We ran G₀W₀@r²SCAN on geikielite (MgTiO3) (space group R-3) (on the r2SCAN structure) and found that its computed direct gap Eg^dir is 5.73 eV. In experiments on it, the band gap is 3.7 eV (298 K).
When a N-site vacancy (V(N)) in non-crystalline N57.14Si42.86 (mean over sites) is calculated with DFT-HSE06 (remark: this method failed its lab check in oxides; a learned potential made the glass), the (0/+) CTL above the VBM is 2.41 eV, the (0/+) CTL below the CBM is 1.80 eV, the (-/0) CTL above the VBM is 2.58 eV, the (-/0) CTL below the CBM is 1.63 eV, the (-/+) CTL above the VBM is 2.50 eV and the (-/+) CTL below the CBM is 1.71 eV.
We ran r²SCAN with HSE06 band edges on a Cl atom occupying an O lattice site (Cl(O)) in zirconium tungstate (space group No. 198) (site 4a at 0.48 0.48 0.48, in the growth that favours it most) (remark: further charges may be stable) and found that its defect formation enthalpy with the Fermi energy at midgap is -0.38 eV.
When Ge on Ga's site next to a vacancy of O in β-Ga2O3 (space group C2/m) is calculated with DFT-HSE06, the binding energy Eb (EF at the CBM, energy released on pairing) is 0.45 eV and the binding energy Eb (neutral pair from neutral constituents, energy released on pairing) is 0.42 eV.